When polar orthorhombic (space group No. 29) Hf0.5Zr0.5O2 with Ge on 6.25% of cation sites and uncompensated V_O on 1.56% of the O sublattice (mechanically free, single SQS configuration Hf15Zr15Ge2O63, uniform polarization flip, spacer layers turn polar and polar layers turn into spacers) is calculated with DFT-r2SCAN (remark: not checked against measurements), the energy of the switched state relative to the initial state, with the dopant sites unchanged is 16.5 meV per formula unit and the half the switched polarization along c is 42.5 μC/cm².
We ran optB88-vdW//rev-vdW-DF2 on NH adsorbed on Si-terminated CoSi2(111) (remark: the same calculation in rev-vdW-DF2 missed its lab check) and found that its energy of formation from NH3(g) and H2(g) is 0.21 eV.
We ran DFT-r2SCAN on the (021) twin interface in TiSi2 (C54 structure) (with a the shortest axis and c the longest) (remark: not checked against measurements) and found that its W_sep (work of separation) is 2.71 J m-2.
When Al(N(CH3)2)3 adspecies on the (110) surface of Al/Ir-terminated IrAl is calculated with r2SCAN+rVV10//rev-vdW-DF2 (remark: the same calculation in rev-vdW-DF2 missed its lab check), the chemisorption or physisorption energy (negative if bound) is -3.18 eV and the E_form using solid Al and CH4, NH3 and H2 gases as references is 2.54 eV.
We ran RPBE on diffusion of the Mo self-interstitial in bulk C11b MoSi2 (remark: not checked against measurements) and found that its barrier to migration is 1.26 eV.
When a Zn atom (bonded to 3 O at 1.84 to 2.07 Å and 1 N at 1.92 Å; bonded to the added N; 1.9 Å into the amorphous In3GaZn2O8 from the interface) at N on O's site with added H (charge +3; spin moment 1 μB; 1.8 Å into the amorphous In3GaZn2O8 from the interface) in a stack of non-crystalline HfO2 layer over a non-crystalline In3GaZn2O8 underlayer is calculated with PBEsol ΔSCF on HSE06 geometries (remark: atoms' shifts narrowly missed their lab check; one small model of the interface; the mean of any spin-split line; includes a wider rearrangement of the stack; atoms move off their sites; a lower structure may be missing), the defect-induced shift in the Zn 2p binding energy of the same atom is 0.40 eV.
When the splitting of surface-bound MoNBr3 into surface-bound MoNBr2 and one bromine adatom on the (001) face of beta-Mo2N terminated by molybdenum and nitrogen is calculated with rev-vdW-DF2 (remark: the barrier may be far too high, as the path may not begin at the reactant's lowest pose), the length of the breaking Mo-Br bond in the transition state is 3.35 Å, the imaginary frequency of the transition state (magnitude, rigid slab) is 38 cm⁻¹, the net charge on the adsorbate at the saddle point (Bader partitioning) is -1.32 e and the zero-point vibrational energy correction to the forward reaction barrier is -0.01 eV.
We ran DFT-r2SCAN on an ordered substitutional alloy with Si occupying 1/8 of the N sites in AlN (aluminum nitride) (space group P63mc, hexagonal) (wurtzite-type, uncharged Al8N7Si cell in space group P3m1, [0001] tensile loading with all other stresses relaxed to zero) (remark: run without spin, though a magnetic state lies lower at the highest stress) and found that its length of the most stretched Al–N bond at 10% tensile strain is 2.256 Å, its length of the most stretched Al–N bond at 10.4% tensile strain is 2.320 Å, its length of the most stretched Al–N bond at 10.7% tensile strain is 2.388 Å and its length of the most stretched Al–N bond at 11% tensile strain is 2.473 Å.
When the reaction O-H* + TiCl4 → O-TiCl3* + HCl on TiN(111) ending in a complete oxygen layer at the would-be nitrogen sites, with every third O atom bonded to H (cell footprint 0.93 nm²) is calculated with r2SCAN+rVV10 (remark: not checked against measurements; a structure isn't fully relaxed), the reaction energy from the separated reactants to the adsorbed products is -0.51 eV, the reaction energy between isolated reactants and isolated products is -0.28 eV and the byproduct desorption energy, E_des is 0.23 eV.
We ran transition-state theory on rev-vdW-DF2//r2SCAN+rVV10 on the reaction SiH3CH3(g) → SiH2CH3* + H* (dissociative adsorption; SiH2CH3 goes to the Sb atom and H to the Si atom) at the two atoms of one dimer (bare Si and bare Sb) on clean (001) surface of silicon with 2×1 periodicity (cell cross-section 2.36 nm² parallel to the surface) (remark: r2SCAN+rVV10 missed its lab check on barriers) and found that its log10 of the rate constant in s⁻¹ from the adsorbed state at 800 °C is 9.0 and its log10 of the rate constant in s⁻¹ from the adsorbed state at 1000 °C is 9.5.
We ran ωB97M-V/C-PCM//B3LYP-D4 on the aqueous cleavage of the Si-F bond of Si(OSiH3)3-F (a cluster model of fluorinated SiO2) by HO2⁻ (keeping its O-O bond) (3 additional explicit H₂O, etchant at 1 mol L⁻¹, associative reaction path) (remark: this method missed its lab check; the vibrations don't confirm a saddle) and found that its G_rel of the 1st TS (forming Si–O bond, 25 °C, zero at separated reactants) is 25.6 kJ/mol.
We ran transition-state theory on rev-vdW-DF2//r2SCAN+rVV10 on the reaction nPrCOOH → C4H7O2* + H* (by O-H scission, opening one of the surface's Si-N bonds; nPrCOOH = butanoic acid) on amorphous Si3N4 with 4.3 NH2 and 4.3 NH per nm² (1.16 nm² cell, gas at 10 Pa) (remark: this method missed its lab check on sticking probabilities; its edge-sharing tetrahedra may be unusually reactive; one patch of a glass that a learned potential made; the slab has a lower form; with estimated vibrations) and found that its log10 k_fwd (k_fwd in s⁻¹, adsorbed reactant) at 250 °C is 9.7.
We ran LAK on r2SCAN geometries on a Ga atom (bonded to 4 O; 3.13 Å from the defect) at interstitial H (charge -1; as H on metal; nearest metals Zn at 1.7 Å, Zn at 1.9 Å, In at 2.2 Å, Ga at 2.7 Å and Ga at 3.1 Å) in InGaZnO4 (amorphous, quench rate = 3 K/ps) (remark: such values missed their lab check; a learned potential made the glass; usually not the lowest form at this charge; includes a lasting rearrangement of the glass) and found that its ⁷¹Ga quadrupole coupling constant (C_Q) is 14.1 MHz.
We ran DFT-r2SCAN on C in an interstice of the coincidence-type interphase boundary between (110)-oriented tetragonal WSi2 and (0001)-oriented, Ta-terminated WC-type TaN (energetically preferred interstitial site, solute coverage of one atom per 0.71 nm², surface unit cells matched 4:9, relative rotation 0.2°, 3.1% and 2.3% strain on TaN) (remark: not checked against measurements; an idealized interface, with no sites tried inside the TaN) and found that its E_seg relative to a bulk WSi2 interstitial site (negative = bound) is -4.56 eV.
We ran ωB97M-V//ωB97X-D3(BJ) on the gas-phase reaction HfCpCl3 + HOSiH2OSiH2OH → Hf(OSiH2OSiH2OH)CpCl2 + HCl (path: proton relay through the neighboring OH; second reactant: a molecular model of a pair of neighbouring silanols; surface modeled: silica) and found that its Eckart transmission coefficient for the highest-energy transition state at 100 °C is 1, its Eckart transmission coefficient for the highest-energy transition state at 200 °C is 1, its Eckart transmission coefficient for the highest-energy transition state at 300 °C is 1 and its Eckart transmission coefficient for the highest-energy transition state at 400 °C is 1.
When SiH4 adsorbed on Ru(0001) already carrying 7.9 O adatoms per square nanometre (1.02 nm² of surface per periodic cell) is calculated with rev-vdW-DF2 (remark: this method missed its lab check on clean surfaces; it may split as it lands), the chemisorption or physisorption energy (negative if bound) is -1.83 eV.
We ran HISS on a complex of an aluminum-for-hafnium substitution and the hydrogen interstitial in monoclinic HfO2 (total spin moment of 1 μB in the -1 charge state and 0 μB in the -2 charge state, with a metastable structure in the -1 charge state) (remark: one charge is never the lowest (negative U); it has rearranged away from the named sites; such values missed their lab check) and found that its vertical emission energy for recombination of a conduction band electron with the defect in charge state -1 is 1.11 eV and its vertical electron photoionization energy of the defect in charge state -2 is 5.06 eV.
We ran PBEsol + transition-state theory with r2SCAN vibrations on the Si adatom on Si-terminated CsCl-type RuSi(111) (ideal cut, lowest-energy termination) (remark: the same calculation in r2SCAN missed its lab check on pure metals' adatoms; this ideal face wouldn't be stable in equilibrium) and found that its log₁₀(Dd / cm² s⁻¹) at 300 °C is -10.3.
When the transition state in the aqueous cleavage of the Ge-H bond of GeH(GeH3)2-H (a cluster model of germanium) by F⁻ (3 further explicit waters, etchant at 1 mol/L, direct path with no adduct; at this point: Ge-F forms, Ge-H breaks and H transfer) is calculated with B3LYP-D4/C-PCM, the length of the Ge–H bond to the leaving group is 2.101 Å, the imaginary frequency (absolute value) is 565 cm⁻¹, the interatomic distance r(Ge-F) for the developing bond is 1.903 Å and the angle between the forming bond and the leaving-group bond is 177 degrees.
When ThCr2Si2-type ScCo2Si2 is calculated with DFT-HSE06 (remark: not checked against measurements; this method has a lower state, which isn't used), the ballistic-limit conductance per cross-sectional area, current crossing the (001) plane is 0.647 ×10¹⁵ S/m², the ballistic-limit conductance per cross-sectional area, current crossing the (100) plane is 0.429 ×10¹⁵ S/m², the ballistic-limit conductance per cross-sectional area, current crossing the (110) plane is 0.412 ×10¹⁵ S/m², the ballistic-limit conductance per cross-sectional area, current crossing the (101) plane is 0.462 ×10¹⁵ S/m², the ballistic-limit conductance per cross-sectional area, current crossing the (111) plane is 0.436 ×10¹⁵ S/m² and the orientation-averaged ballistic conductance per unit area is 0.504 ×10¹⁵ S/m².
We ran HSE06 (partly with r2SCAN force constants) + T-matrix and Boltzmann transport on a hafnium-for-boron substitution in zinc-blende BN (defect charge +1, concentration 1e20 cm⁻³, carrier-phonon scattering not included) (remark: the same calculation in r2SCAN missed its lab check on dopants that give free carriers; from a small supercell, whose images affect the defect strongly) and found that its average phonon-defect scattering rate at 3 THz due to the mass difference only is 7.9 ns⁻¹, its average phonon-defect scattering rate at 4 THz due to the mass difference only is 62 ns⁻¹, its average phonon-defect scattering rate at 6 THz due to the mass difference only is 760 ns⁻¹, its average phonon-defect scattering rate at 8 THz due to the mass difference only is 120 ns⁻¹, its average phonon-defect scattering rate at 12 THz due to the mass difference only is 57 ns⁻¹ and its average phonon-defect scattering rate at 16 THz due to the mass difference only is 56 ns⁻¹.
When the nitrogen interstitial in α-Al2O3 (charge +1, spin 1, about C1 symmetry, nucleus: O with 4 Al at 1.89 to 1.99 Å, 2.47 Å from the atom with the most spin) is calculated with r2SCAN on HSE06 geometries (remark: a lower, rearranged state exists; the ground state is unsure; in a test radical the isotropic part was over 25% off the all-electron value), the isotropic hyperfine parameter a for ¹⁷O is -11.2 MHz and the ¹⁷O dipolar hyperfine coupling T (A∥ = a_iso + 2T) is -3.60 MHz.
When thermal Ir ALD on Ir(111) (Ir(Me-amd)(CO)2 + CH3OH) (doses: 10 Pa for 2 s then 100 Pa for 10 s, with 5 s purges, Me-amd: N,N'-dimethylacetamidinate) is calculated with a mean-field microkinetic model on r2SCAN+rVV10//rev-vdW-DF2 (worse than guessing on published processes) (remark: this model missed its lab check; the model has no sink for the precursor's carbon, so any that stays limits growth; self-limited growth, with solid C favoured; growth that counts as self-limited may still rise with the dose), the net Ir atom uptake per ALD cycle at 300 °C is 2.2 atoms/nm².
We ran rev-vdW-DF2 on r2SCAN+rVV10 geometries on one Cr atom on a free-standing GaSe monolayer missing one Se atom from its upper face (remark: the same calculation in r2SCAN+rVV10 missed its lab check; the highest hop lies on one face, not in the crossing) and found that its energy of the transition state for crossing the sheet, with the free atom as zero is -1.12 eV and its energy change from an adatom on the pristine sheet to the transition state for crossing the sheet is 0.02 eV.